{"formula": "Zn5Ca", "sg": "P6/mmm, No. 191", "case": "r2SCAN-relaxed structure", "xc": "HSE", "average carrier speed at the Fermi level [×10⁵ m/s]": 10.7}
{"formula": "reaction Cu(acac)2* + H* → Cu(acac)* + Hacac* on Al-terminated θ-CuAl2(001)", "case": "Hacac: acetylacetone (enol), acac: acetylacetonate", "xc": "harmonic transition-state theory on r²SCAN+rVV10//rev-vdW-DF2", "remark": "the same calculation in rev-vdW-DF2 missed its lab check on barriers; a bond is so stretched that an adsorbate may be little more than its pieces; the barrier may be far too high, as the path may not begin at the reactant's lowest pose", "log10 k_fwd (s⁻¹ per site, unit coverages) at 200 °C": -7.4, "log10 k_fwd (s⁻¹ per site, unit coverages) at 300 °C": -3.8, "log10 k_fwd (s⁻¹ per site, unit coverages) at 400 °C": -1.2}
{"formula": "Cu2O", "sg": "Pn-3m", "case": "Co on Cu's site", "xc": "HSE", "remark": "spin-orbit coupling matters here, and is left out; less sure for a partly filled d or f shell; this method missed its lab check", "(+/0) charge transition level above the VBM [eV]": 0.64, "(+/0) charge transition level below the CBM [eV]": 1.39}
{"formula": "antipolar Pbca-ZrO2 with 18.8% of the host cations replaced by cerium", "case": "fully relaxed, single Zr26Ce6O64 SQS", "xc": "r²SCAN+rVV10", "effective number of nearest neighbors of Ce": 6.8, "average bond length of Ce [angstrom]": 2.274, "effective number of nearest neighbors of Zr": 6.8, "average bond length of Zr [angstrom]": 2.156, "effective number of nearest neighbors of O": 3.4, "average bond length of O [angstrom]": 2.171}
{"formula": "TaF5 adsorbate on a hydroxylated α-Al2O3(0001) surface with a bridging OH coverage of 15.3 per nm²", "case": "undissociated, 0.73 molecules/nm²", "xc": "HSE06-D3//r²SCAN+rVV10", "remark": "not checked against measurements; counts from the monomer, though the vapour can be largely dimers; a bond of the surface opens", "adsorbate binding energy Eb (more negative = stronger binding) [eV]": -2.03}
{"formula": "•Si≡SiO2 dangling-bond center close to the interface between SiO2 and (110)-oriented Si0.75Ge0.25 biaxially strained to Si", "case": "1.4 Å into the amorphous SiO2 from interface 1, total charge 0, reaction: Si• + HF → Si-F + H", "xc": "LC-ωPBE + transition-state theory with a kT/h prefactor", "remark": "one path at one site in one model; not checked against measurements", "decadic logarithm of the forward rate constant in 1/s, corrected for zero-point energy, at 125 °C": 4.0, "decadic logarithm of the forward rate constant in 1/s, corrected for zero-point energy, at 400 °C": 7.9, "log10 of the ZPE-corrected reverse rate constant in s⁻¹ at 125 °C": -12.1, "log10 of the ZPE-corrected reverse rate constant in s⁻¹ at 400 °C": -1.6}
{"formula": "Σ73 (830)[001] symmetric tilt grain boundary in fcc Al", "xc": "r²SCAN", "remark": "this method missed its lab check", "grain boundary energy per unit area [J m-2]": 0.686, "interfacial excess volume per unit area [angstrom]": 0.47}
{"formula": "the gas-phase dissociation GaF(OH)⁺ → GaF⁺ + OH", "xc": "ωB97M-V//ωB97X-D3(BJ)", "remark": "not checked against measurements", "energy of dissociation at 0 K [eV]": 3.95}
{"formula": "gaseous In(Me)3", "case": "from the crystal with space group P42/n, 8 formula units per primitive cell", "xc": "rev-vdW-DF2", "total dipole moment μ_tot [D]": 0.01, "mean In-C bond length [angstrom]": 2.184}
{"formula": "gas-phase reaction CH3N(CH3)CH2CH2NCH2 → CH3N(CH2)CH3 + CH2NCH2", "xc": "CCSD(T)//PBE0-D3(BJ)", "remark": "not checked against measurements", "molar enthalpy of reaction at 298 K [kJ mol⁻¹]": 287.0}
{"formula": "bixbyite In2O3", "case": "N-on-O substitution, charge state q = 0, spin S = 1/2, defect density 1×10²⁰ cm⁻³, relaxation time approximation at 300 K", "xc": "PBEsol (partly with r²SCAN force constants) + T-matrix and Boltzmann transport", "remark": "the same calculation in r2SCAN missed its lab check; leaves out scattering by the defect's spin or reorientation", "vibrational frequency below which modes carry 50% of the phonon heat flux [THz]": 1.5, "phonon mean free path Λ corresponding to a normalized cumulative thermal conductivity of 50% [nm]": 120}
{"formula": "GaN", "case": "Mo-on-Ga substitution, defect charge +1, spin moment 2 μB, concentration 1·10²⁰ cm⁻³, neglecting scattering by free electrons and holes", "xc": "PBEsol (partly with r²SCAN force constants) + T-matrix and Boltzmann transport", "remark": "the same calculation in r2SCAN missed its lab check on dopants that give free carriers; leaves out scattering by the defect's spin or reorientation; from a small supercell, whose images affect the defect strongly", "average phonon-defect relaxation rate 1/τ at 1 THz, mass mismatch only [ns⁻¹]": 0.0072, "average phonon-defect relaxation rate 1/τ at 1.5 THz, mass mismatch only [ns⁻¹]": 0.039, "average phonon-defect relaxation rate 1/τ at 2 THz, mass mismatch only [ns⁻¹]": 0.14, "average phonon-defect relaxation rate 1/τ at 3 THz, mass mismatch only [ns⁻¹]": 1.2, "average phonon-defect relaxation rate 1/τ at 4 THz, mass mismatch only [ns⁻¹]": 9.8, "average phonon-defect relaxation rate 1/τ at 6 THz, mass mismatch only [ns⁻¹]": 9.9}